With rev-vdW-DF2, we obtain for Al(CH3CH(CH2)CH3)3 adsorbed on Al-terminated RuAl(100) precovered with 11.2 F per nm² (lateral cell area: 1.61 nm²) (remark: this method missed its lab check on clean surfaces; the surface itself rearranges; an adsorbed state may be short-lived; only a state on top of the layer, and a chemisorbed one may have been missed; the search may have missed a lower arrangement of the layer) an adsorption energy (negative if bound) of -1.10 eV.

With r2SCAN+rVV10, we obtain for the reaction Zn-O + HF → Zn-F + H-O of one molecule with one Zn-O bond in vitreous Zn2SiO4 (for a single typical 1.95 Å bond, target Zn 4-fold coordinated by O, leaving O attached to 1 Si and 2 Zn at 109° and 135° to the bond) (remark: this method missed its lab check on reaction energies; a learned potential made the glass; other bonds change too; the search is unsure in glasses with a metal; the attacked bond doesn't fully break) a free energy of reaction (each gas at 1 bar, 25 °C) of 0.77 eV, a free energy of reaction (each gas at 1 bar, 400 °C) of 1.37 eV and a free energy of reaction (each gas at 1 bar, 900 °C) of 2.15 eV.

Calculations on an O atom (bonded to 2 Ga and 2 Zn at 1.89 to 2.12 Å) in amorphous Ga-Zn oxide (Ga:Zn = 1:5) (defect-free, quenched sample 3) with HSE06 on r2SCAN geometries (remark: such values missed their lab check; a learned potential made the glass; the sign means little, as η is near 1) yield a quadrupole coupling C_Q of ¹⁷O of 2.30 MHz.

Calculations on polar orthorhombic (Pca21) ZrO2 with Mg on 6.25% of the cation sites and Nb on 12.5% of the cation sites (fully relaxed, single Zr26Nb4Mg2O64 SQS) with DFT (LDA) yield a mean static permittivity (at fixed strain) of 26.3, a static permittivity along the long axis a (at fixed strain) of 22.5, a static permittivity along b (at fixed strain) of 28.6 and a static permittivity along the polar axis c (at fixed strain) of 27.7.

Calculations on an O atom (neighbours Zn at 1.94 Å (which has 4 O), Zn at 1.98 Å (4 O), Zn at 2.02 Å (4 O), In at 2.13 Å (4 O); 2.59 Å from the defect) at an O vacancy holding two H (charge 0; as two H on metals; the missing O was bonded to 1 In and 3 Zn; nearest metals Zn at 1.8 Å, In at 1.8 Å, Zn at 2.2 Å, Zn at 2.7 Å and In at 3.2 Å) in non-crystalline In-Zn oxide of metal composition In:Zn = 1:2 with HSE06 on r2SCAN geometries (remark: such values missed their lab check; a learned potential made the glass) yield a quadrupole coupling C_Q of ¹⁷O of -3.31 MHz and a field-gradient asymmetry η of 0.42.

Calculations on S/1T-HfS2 monolayer (single adatom) with r2SCAN+rVV10 (remark: this method missed its lab check on barriers) yield a hopping diffusion barrier in the easiest direction of 0.605 eV.

Calculations on the etch step (*N)(*O)2Si(OH) + H2O(g) → (*N)(*O)Si(OH)2 + *OH (H2O breaking the Si-O back bond) on amorphous Si2N2O with 1.7 NH2, 3.4 OH and 3.4 NH per nm² (at the Si that starts bonded to O at 1.62, O at 1.63, O at 1.63 and N at 1.71 Å, whose 1.63 Å bond breaks, 1.18 nm² cell) with r2SCAN+rVV10 (remark: one patch of a glass that a learned potential made; one site of one small amorphous model; the surface is metastable, as it has a lower form) yield a zero-point correction to the activation barrier (from the adsorbed state) of -0.11 eV, a zero-point correction to the transition-state energy (relative to the separated reactants) of 0.03 eV and a zero-point correction to the adsorption energy before reaction of 0.14 eV.

Calculations on He migration by the interstitial mechanism in TiAl3 in I4/mmm (in the fastest direction, within the (001) plane, under 1 bar of He, as if the solution stayed dilute and no compound formed) with RPBE + harmonic transition-state theory on rescaled r2SCAN geometries and vibrations (remark: not checked against measurements) yield a log10 of the permeability in atoms/(m s) (100 °C) of -39.3, a log10 of the permeability in atoms/(m s) (400 °C) of -14.2 and a log10 of the permeability in atoms/(m s) (800 °C) of -2.5.

Calculations on a Ga atom (neighbours O at 1.80, 1.81, 1.87 and 1.94 Å; nearest metal Zn at 3.11 Å; 3.86 Å from the defect) at an O vacancy holding one H (charge 0; as H on metal; the missing O was bonded to 2 Ga and 2 Zn; nearest metals Ga at 1.7 Å, Ga at 1.9 Å, Zn at 2.2 Å, Zn at 2.4 Å and Zn at 3.5 Å) in non-crystalline Ga-Zn oxide of metal composition Ga:Zn = 1:1 with HSE06 on r2SCAN geometries (remark: a learned potential made the glass; this form is never the stable one in HSE06) yield a net s spin on the atom (in its PAW sphere) of 0.003 electrons, a net p spin on the atom (in its PAW sphere) of 0.004 electrons and a net d spin on the atom (in its PAW sphere) of 0.001 electrons.

Calculations on loss of the cyclic C(CHCH3)CHCHCHCH ligand from adsorbed Rh(cyclo-C(CHCH3)CHCHCHCH) to the Rh(100) surface, leaving Rh* with harmonic transition-state theory on rev-vdW-DF2 (remark: this method missed its lab check on barriers; DFT didn't follow the whole path) yield a log10 of the backward rate constant in s⁻¹ (300 °C, per site at unit coverages) of 6.6.

With PBEsol + Landauer transport, we obtain for Ni at the Σ3(111)[1-10] symmetric tilt CTB of fcc Cu (dopant on Cu site, 6.02 dopant atoms/nm²) (remark: the same calculation in r2SCAN missed its lab check on pure metals' clean boundaries; the solute hardly binds there; the solute's site lies off the boundary plane; may not be converged) a specific resistance added to the clean boundary's of 0.137 fΩ m², a specific resistance of 0.164 fΩ m², a mean electron reflection probability of 15.4 % and a Landauer conductance per area of 0.9424 ×10¹⁵ S/m².

With r2SCAN+rVV10, we obtain for CF2 on α-cristobalite SiO2(101) with 4.9 OCH3/nm² (coverage 0.61 per nm², reacted: C2H3F2 (with CH3 from the surface, on O)) (remark: not checked against measurements; other products may be lower) a reactive adsorption energy from the gas (negative if exothermic) of -3.78 eV.

With r2SCAN with a full core hole, we obtain for an O atom (neighbours Ga at 1.85 Å (which has 5 O), Zn at 1.92 Å (4 O), In at 2.22 Å (6 O)) in amorphous InGaZnO4 (cooled at 3 K/ps) (defect-free, quenched sample 5, 1 eV broadening, energy scale calibrated to ZnO's measured peak) (remark: such values missed their lab check; a learned potential made the glass) an onset of the O K-edge absorption (where the cross-section reaches 0.25 Mb) of 531.98 eV, a centroid of the O K-edge absorption (over 528 to 548 eV) of 538.30 eV, a peak energy of the O K-edge absorption (1st of 3 peaks) of 534.1 eV, a peak energy of the O K-edge absorption (2nd of 3 peaks) of 536.7 eV and a peak energy of the O K-edge absorption (3rd of 3 peaks) of 544.5 eV.

Calculations on a missing N atom paired with a Ge substitutional on Al in AlN (net magnetization 0 μB (q = +2), 1 μB (q = +1)) with DD-r2SCAN (remark: such values missed their lab check) yield an emission width at 0 K (electron capture at charge +2) of 0.51 eV and an emission width at 0 K (hole capture at charge +1) of 0.49 eV.

Calculations on a N substitutional on O paired with a F substitutional on O in cubic Y2O3 in Ia-3 (charge -1, spin 1/2, about C1 symmetry, nucleus: Y with 5 O at 2.22 to 2.35 Å and 1 F at 2.43 Å, 4.02 Å from the atom with the most spin) with PBEsol on HSE06 geometries (remark: hardly checked against measurements for such a metal; this charge is never the stable one; the orbital term is left out, and may be large; the isotropic part lacks core polarization) yield an isotropic ⁸⁹Y hyperfine coupling a of -33.6 MHz and an axial ⁸⁹Y hyperfine coupling b (A∥ = a + 2b) of -3.01 MHz.

With r2SCAN + Kubo-Greenwood on PBEsol geometries, we obtain for Co randomly substituted for Al in Al in Fm-3m (concentration of 12.0 per 100 lattice sites, magnetic moments initialized parallel, no lattice vibrations, isotropic average, spin-up and spin-down channels conducting in parallel) (remark: spin mixing could raise it; this functional tends to overestimate metals' moments) a residual resistivity of 44.5 μΩ cm and a residual resistivity per defect concentration of 3.7 μΩ cm per % of sites.

Calculations on one impact of a neutral 25 eV Cl atom on a-Si3N4 with F and NH after structural rearrangement (incident along the surface normal, on a trajectory passing 1.77 Å from the H atom 0.7 Å above the top and 1.30 Å from the N atom at the top, substrate at 0 K) with DFT-r2SCAN (remark: not checked against measurements; a longer run might end differently; one trajectory, not a mean; a learned potential made the glass) yield a lasting energy change (of the relaxed slab holding the Cl and whatever left it, at rest, over the untouched slab and the free projectile) of -0.82 eV.

With DFT-r2SCAN, we obtain for Ga_Hf near the a-HfO2/a-InGa3Zn2O8 interface (layer: amorphous HfO2, distance from interface 2: 1.5 Å, bonded atoms: 6 O) (remark: one site in one model; includes a wider rearrangement of the stack; involves a charge at which the stack's own anions bond to each other; the same calculation in HSE06 missed its lab check) an effective correlation energy U (charge 0) of 0.09 eV.

With DD-PBE0 on HSE06 geometries, we obtain for a Sc substitutional on Al in corundum (Al2O3) (charge +1, spin 1/2, about C1 symmetry, nucleus: Al with 6 O at 1.84 to 1.97 Å, 1.92 Å from the atom with the most spin) (remark: the isotropic part lacks core polarization) an isotropic ²⁷Al hyperfine coupling a of -14.9 MHz and an axial ²⁷Al hyperfine coupling b (A∥ = a + 2b) of 0.97 MHz.

Calculations on a Ga atom (bonded to 5 O; 3.76 Å from the defect) at an O vacancy holding one H (charge -1; as H on metal; the missing O was bonded to 2 In and 1 Ga; nearest metals In at 1.9 Å, In at 1.9 Å, Ga at 1.9 Å, In at 3.3 Å and Ga at 3.5 Å) in non-crystalline In-Ga oxide of metal composition In:Ga = 1:2 with DFT-r2SCAN (remark: not checked against measurements; a learned potential made the glass; metals trap two of the electrons, and in HSE06 such forms are almost never as stable as charge +1; without the cell's charged background, about 0.2 eV higher per unit of positive charge; with the core hole its sign may differ) yield an initial-state Ga 1s binding-energy shift (relative to its element's mean in the defect-free film) of 0.21 eV and an initial-state Ga 1s binding-energy shift (relative to the same atom without the defect) of -0.15 eV.

Calculations on an ordered monolayer of the sulfonic acid C18H38O3S (R-SO3H → RSO3* + H*, R = octadecyl, H* on a surface anion) on clean (100) facet of MgO with BEEF-vdW on rev-vdW-DF2 geometries (remark: this kind of calculation missed its lab check) yield a packing density with the lowest energy per molecule (out of 3.25, 3.79 and 4.55) of 3.25 molecules/nm².

Calculations on gaseous Rh(CO)(NO) (name: carbonyl(nitrosyl)rhodium) with binary-encounter-Bethe (BEB) theory on Hartree-Fock orbitals with an ωB97M-V threshold (remark: not checked against measurements; its ionization threshold is unsure) yield a total electron-impact ionization cross section at 10 eV of 0.271 Å² and a total electron-impact ionization cross section at 12 eV of 0.882 Å².

Calculations on the band of the C-C stretch of CH bonded to two C and Ir (mixed with the C-C stretch of C bonded to three C; one mode per cell) at the reacting site after the step Pt(MeCp)Me3 → Pt(MeCp)Me2* + Me* on Ir(111) with no preadsorbed species (A_cell = 1.0 nm²) with r2SCAN+rVV10 (remark: such values missed their lab check in r2SCAN+rVV10; other bonds also changed, which the equation doesn't show; the product may have lower forms) yield a harmonic wavenumber of 1323 cm-1.

With PBEsol on HSE06 geometries, we obtain for a Ga substitutional on Zr paired with a Ga substitutional on Zr in baddeleyite (ZrO2) (charge -1, spin 1/2, about C1 symmetry, nucleus: O with 1 Ga at 1.91 Å and 2 Zr at 2.17 to 2.22 Å, 2.5 Å from the atom with the most spin) (remark: this charge is never the stable one) an isotropic ¹⁷O hyperfine coupling a of -20.4 MHz, an axial ¹⁷O hyperfine coupling b (A∥ = a + 2b) of -29.9 MHz, a quadrupole coupling eQVzz/h of ¹⁷O of -3.19 MHz and a net spin on the atom (in its Voronoi cell) of 0.191 electrons.